First-principles data

crystal	case	functional	remark	result
a-La2Hf2O7	reaction La-O + HCl → La-Cl + H-O of one molecule with one La-O bond, at one 2.55 Å bond picked as typical, with the attacked La bonded to 8 O, and the leaving O to 1 Hf and 3 La at angles of 101°, 111° and 115° to the bond, in the product	r2SCAN+rVV10	a learned potential made the glass; other bonds change too; the molecule falls apart with no barrier; the attacked bond doesn't fully break	partial charge of the attacked lanthanum from Bader analysis 2.18 e; Bader charge on the leaving O atom -1.37 e; net atomic charge of the molecule's Cl from Bader analysis -0.77 e; net Bader charge on the transferring H 0.61 e
a-La2Si2O7	reaction La-O + H2S → La-SH + H-O of one molecule with one La-O bond, at one 2.43 Å bond picked as typical, with the attacked La bonded to 6 O, and the leaving O to 1 Si and 2 La at angles of 116° and 136° to the bond, at the transition state	r2SCAN+rVV10	a learned potential made the glass; other bonds change too; the attacked bond doesn't fully break; a higher saddle may lie on the way	partial charge of the attacked lanthanum from Bader analysis 2.18 e; Bader charge on the leaving O atom -1.48 e; net atomic charge of the molecule's S from Bader analysis -0.61 e; net Bader charge on the transferring H 0.55 e